DFT results

| compound | theory | remark | ΔE_ads from the free atom (negative = exothermic) [eV] |
|---|---|---|---|
| single adsorbed platinum atom on (100)-oriented copper strained 1.5% in biaxial tension | r²SCAN+rVV10 | this method missed its lab check on metal adatoms | -5.461 |
| lone tungsten adatom on a pseudomorphic Rh monolayer film on Ru(0001) | RPBE | the same calculation in r2SCAN+rVV10 missed its lab check on metal adatoms; the added element's arrangement is assumed | -5.682 |
| single Cu adatom on the Mo_0.75Ni_0.25 top layer of Mo(110) | GGA-PBEsol | the same calculation in r2SCAN+rVV10 missed its lab check on metal adatoms; the added element's arrangement is assumed | -3.895 |
| lone Ru adatom on 3% biaxially compressed Ta(110) | GGA-PBEsol | the same calculation in r2SCAN+rVV10 missed its lab check on metal adatoms | -7.650 |
| a single Ir adatom on W(100) | GGA-PBEsol | the same calculation in r2SCAN+rVV10 missed its lab check on metal adatoms | -9.048 |